When In substituting for Zn (site 1 of 5) in HgZn5S3Te3 (P3m1) (1 in 15) is calculated with DFT (LDA) (remark: doubtful: the moment doesn't fit the electron count, so bands are partly filled on this k-mesh), the net spin magnetic moment per cell is 0.799 μ_B and the maximum atom-resolved spin moment is 0.137 μ_B. We ran M08-SO on orthorhombic ordered AlP0.5As0.25Sb0.25 (No. 38) and found that its calculated widest DOS gap near the Fermi level E_F is 2.836 eV and its calculated energy of the lowest unoccupied state relative to the highest occupied state is 2.836 eV. We ran PET-OMAD-S (machine-learned potential) on orthorhombic Ag2CdSiS2Se2 (No. 42) and found that its G_VRH is 14.87 GPa, its Young's modulus (Voigt–Reuss–Hill average) is 41.23 GPa, its ν_H is 0.386, its longitudinal sound velocity v_l (polycrystalline) is 3.939 km/s, its polycrystalline transverse sound velocity is 1.695 km/s and its Debye temperature from elastic wave velocities is 199.9 K. We ran DFT (LDA) on a sheet of δ-GaSe (P63mc) (1 layer) and found that its electron affinity (EA) is 3.9 eV. Experimentally, GaSe (phase not stated) has an electron affinity of 3.35 eV.